Computed values

At the SCAN level, Si3C (P3m1) (under 20 GPa) (remark: doubtful: the cell's symmetry or starting geometry may have kept it from a lower structure) shows a density of states within about 0.2 eV of the Fermi level of 0.294 states/eV per atom and a mean Fermi velocity of 9.172 10⁵ m/s.